Calculations on a surface Ni atom (bonded to H and 4 Si, and to Al of the adsorbate; 0.1 Å above the adsorbate-free surface's top heavy atom) beside reacted AlHMe2 (split into CH4Al (on Ni and Si) and CH3 (on Si)) on clean NiSi(010) (Pnma setting, b the shortest axis) (adsorbate coverage of 0.89 per nm²) with r²SCAN+rVV10 (remark: the thin slab distorts; the surface is metastable, as it has a lower form; other products may be lower) yield a bond length d(Ni-H) of 1.53 Å, a shortest Ni–Si bond length of 2.26 Å, a length of the longest nickel–silicon bond of 2.38 Å and a bond length between surface Ni and adsorbate Al of 2.54 Å. Calculations on a surface Ni atom (bonded to H, 6 Al and 4 Ni; 0.2 Å below the adsorbate-free surface's top heavy atom) beside reacted B2H6 (split into B2H5 (on Al and Ni) and H (on Ni)) on bare NiAl(110) surface (adsorbate coverage of 1.08 per nm²) with r²SCAN+rVV10 (remark: other products may be lower) yield a bond length d(Ni-H) of 1.65 Å, a shortest Ni–Al bond length of 2.40 Å, a length of the longest nickel–aluminum bond of 2.51 Å, a min. Ni-Ni bond distance of 2.81 Å and a max. Ni-Ni bond distance of 2.86 Å.